When an O atom (bonded to 2 In and 1 Ga at 1.93 to 2.21 Å) in InGaZnO4 (amorphous, quench rate = 3 K/ps) (quenched structure 2, no defects) is calculated with LAK on r2SCAN geometries (remark: such values missed their lab check; a learned potential made the glass), the NQCC C_Q for ¹⁷O is 4.43 MHz.
We ran LAK on r2SCAN geometries on an O atom (bonded to 2 In and 1 Ga; 2.68 Å from the defect) at an O vacancy holding one H (charge +1; as H on metal; the missing O was bonded to 3 In and 1 Ga; nearest metals Ga at 1.8 Å, In at 2.2 Å, In at 2.3 Å, In at 2.3 Å and In at 3.4 Å) in a-InGaZnO (In:Ga:Zn = 5:1:3) (remark: such values missed their lab check; a learned potential made the glass) and found that its NQCC C_Q for ¹⁷O is -3.80 MHz.
We ran r2SCAN on an O atom (bonded to 3 Ga; 2.65 Å from the defect) at an O vacancy holding two H (charge +2; as one H on metal and a hydroxyl; the missing O was bonded to 3 Ga; nearest metals Ga at 1.8 Å, Ga at 1.8 Å, Ga at 2.6 Å, Ga at 3.1 Å and Ga at 3.5 Å) in a-Ga2O3 (remark: such values missed their lab check; a learned potential made the glass) and found that its NQCC C_Q for ¹⁷O is 5.80 MHz and its EFG asymmetry parameter η is 0.50.
We ran HSE06 on r2SCAN geometries on an O atom (bonded to 2 Ga and 1 Zn; 3.16 Å from the defect) at an O vacancy (charge 0; the missing O was bonded to 2 In and 1 Ga; nearest metals In at 1.6 Å, Ga at 1.9 Å, In at 2.0 Å, Ga at 3.2 Å and Ga at 3.2 Å) in a-InGaZnO (In:Ga:Zn = 1:3:2) (remark: such values missed their lab check; a learned potential made the glass) and found that its NQCC C_Q for ¹⁷O is 5.94 MHz.
When an O atom (bonded to 2 In and 2 Zn; 3.70 Å from the defect) at an O vacancy holding one H (charge -1; as H on metal; the missing O was bonded to 4 In; nearest metals In at 1.9 Å, In at 2.0 Å, In at 2.3 Å, In at 2.3 Å and Ga at 3.5 Å) in a-InGaZnO (In:Ga:Zn = 3:1:2) is calculated with HSE06 on r2SCAN geometries (remark: such values missed their lab check; a learned potential made the glass; metals trap two of the electrons, and in HSE06 such forms are almost never as stable as charge +1), the NQCC C_Q for ¹⁷O is 2.23 MHz.
We ran LAK on r2SCAN geometries on an O atom (bonded to 3 In and 1 Ga at 1.90 to 2.48 Å) in non-crystalline In-Ga oxide of metal composition In:Ga = 3:1 (quenched structure 2, no defects) (remark: such values missed their lab check; a learned potential made the glass) and found that its NQCC C_Q for ¹⁷O is -2.26 MHz.
We ran LAK on r2SCAN geometries on an O atom (bonded to 3 In and 1 Zn; 2.74 Å from the defect) at an O vacancy (charge 0; the missing O was bonded to 2 In and 2 Zn; nearest metals Zn at 1.6 Å, Zn at 1.7 Å, In at 1.9 Å, In at 2.6 Å and Ga at 3.4 Å) in a-InGaZnO (In:Ga:Zn = 2:1:2) (remark: such values missed their lab check; a learned potential made the glass) and found that its NQCC C_Q for ¹⁷O is -1.67 MHz.
When an O atom (bonded to 3 In and 1 Zn; 3.84 Å from the defect) at interstitial H (charge +1; as a hydroxyl; nearest metals Zn at 2.5 Å, In at 2.5 Å, In at 2.7 Å, In at 2.7 Å and In at 2.8 Å) in non-crystalline In-Zn oxide of metal composition In:Zn = 1:2 is calculated with r2SCAN (remark: such values missed their lab check; a learned potential made the glass), the NQCC C_Q for ¹⁷O is 1.61 MHz and the EFG asymmetry parameter η is 0.21.
We ran r2SCAN on an O atom (bonded to 2 In and 2 Zn; 3.70 Å from the defect) at interstitial H (charge +1; as a hydroxyl; nearest metals Zn at 2.4 Å, Ga at 2.5 Å, In at 2.7 Å, Zn at 2.8 Å and Ga at 3.1 Å) in a-InGaZnO (In:Ga:Zn = 2:1:1) (remark: such values missed their lab check; a learned potential made the glass; the sign means little, as η is near 1) and found that its NQCC C_Q for ¹⁷O is 2.64 MHz and its EFG asymmetry parameter η is 1.
We ran HSE06 on r2SCAN geometries on an O atom (neighbours Ga at 1.90 Å (which has 4 O), Ga at 1.96 Å (4 O), In at 2.27 Å (5 O), In at 2.32 Å (5 O); 2.5 Å from the defect) at an O vacancy (charge +2; the missing O was bonded to 1 In and 2 Ga; nearest metals In at 2.1 Å, Ga at 2.2 Å, Ga at 2.3 Å, Ga at 2.7 Å and Ga at 3.2 Å) in non-crystalline In-Ga oxide of metal composition In:Ga = 1:1 (remark: such values missed their lab check; a learned potential made the glass; includes a lasting rearrangement of the glass; the sign means little, as η is near 1) and found that its NQCC C_Q for ¹⁷O is -1.88 MHz and its EFG asymmetry parameter η is 0.92.